Simulation summary

Ga₂Ti₄VTa [I4/mmm] was studied in DFT-HSE06 (remark: doubtful), where its softest optical mode frequency at q = 0 (negative if unstable) equals 81.26 cm^-1.
Within DFT-PBEsol, Al₅Co [I4/mcm] is found to have a softest optical mode frequency at q = 0 (negative if unstable) of 137.7 cm^-1, a phonon-induced electrical resistivity parallel to the basal plane at 300 K of 31.90 micro-ohm cm, a c-axis resistivity due to electron-phonon scattering at 300 K of 37.33 micro-ohm cm, an e-ph coupling constant of 0.257 and an average distance an electron travels between collisions at 300 K of 8.086 nm.